Computed values

| formula | case | method | remark | result |
|---|---|---|---|---|
| one Ti atom on free-standing pristine monolayer 1H-MoSe2 | - | rev-vdW-DF2 on r²SCAN+rVV10 geometries | not checked against measurements; a trap on the path costs more to leave; assumes that the spin changes freely | out-of-plane migration barrier through the layer from the landing site 0.50 eV |
| H-covered Ru(0001) (θ = 1 ML, fcc sites) | surface Ru atom (bonded to 4 H and 9 Ru; 0.1 Å above the adsorbate-free surface's top heavy atom) beside reacted Br2 (split into 2 × Br (on Ru)), coverage 0.99 per nm² | r²SCAN on r²SCAN+rVV10 geometries | other products may be lower | atoms-in-molecules (AIM) charge on Ru in the ground state 0.19 e; q_Bader(Ru) with the core hole (hole charge included) -0.16 e |